Calculated properties

PET-MAD-S 1.6 (machine-learned potential) gives Mo2WVSe5Te3 (space group Pm) (remark: doubtful: it includes the strain energy of another functional's geometry) an energy of mixing from Mo3VSe5Te3 and W3VSe5Te3 in the Pm structure of -5.897 meV/atom.